(0001) surface of β-Si3N4 with OH and NH coverages of 6.0 and 6.0 nm⁻², C atom (in C12H33N4Zr; bonded to 3 H and C; C-C 1.51 Å) of reacted Zr(NEtMe)4 (turned into C12H33N4Zr (with H from the slab, on O)), at a coverage of 0.67/nm²
functional: r2SCAN ΔSCF on r2SCAN+rVV10 geometries
remark: its lab check passed, but had no case like this; the surface is metastable, as it has a lower form; other products may be lower
C 1s BE (vs. E_vac of the adsorbate-free surface, one-point calibration to experiment): 290.66 eV

hydroxylated m-HfO2(-111) with 2.3 terminal OH, 2.3 bridging OH and 2.3 H2O per nm², C atom (in C4H10AlO; bonded to 3 H and C; one of 2 alike) of the adsorbed product of the step O-H* + AlMe2(OiPr) → O-AlMe(OiPr)* + CH4, at a coverage of 0.76/nm²
functional: PBEsol ΔSCF on r2SCAN+rVV10 geometries
remark: its lab check passed, but had no case like this; the product may have lower forms
C 1s BE (vs. E_vac of the adsorbate-free surface, one-point calibration to experiment): 289.62 eV